First-principles data

HISS+SOC run on SrCuSn intermetallic (P4/nmm) finished: density of states within about 0.2 eV of the Fermi level = 0.435 states/eV per atom
LDA run on HfZrTiTe6 (hafnium zirconium titanium telluride) (P3m1) finished: formation energy = -0.8 eV/atom
LDA run on TiV2SiC4 (Pmm2) finished: formation energy = 0.1 eV/atom
HSE run on GdVO4 (gadolinium vanadium oxide) (P2/c), using the GdTaO4 cell parameters finished: net magnetic moment = 1.2 μB/atom
r²SCAN run on Ta3W5 intermetallic (Cmmm) finished: electron-phonon coupling constant λ = 0.198, electrons' mean free path at 300 K = 21.80 nm
rVV10 run on Y2Cl2IBr3 (P1) (remark: doubtful) finished: mean electron effective mass = 1.17 m_e
AM05 run on TiFeCoGa (F-43m) (remark: without LO-TO splitting) finished: highest zone-center phonon frequency = 281 cm-1
HSE run on BaCdAl2Si (barium cadmium aluminum silicide) (Imm2) finished: density of states within about 0.2 eV of the Fermi level = 0.201 states/eV per atom
HSE run on CsH2N (P1) finished: calculated smallest direct gap = 3.362 eV
HSE run on Ti6ZnAl intermetallic (Pm-3) (remark: without LO-TO splitting) finished: highest zone-center phonon frequency = 352 cm-1
r²SCAN0+SOC run on Ga2Si2O7 (Fd-3m), using the In2Si2O7 cell parameters finished: calculated band gap = 3.8 eV
r²SCAN+D3(BJ) run on Zr3TiP2Se4 (Pm) finished: formation energy = -1.5 eV/atom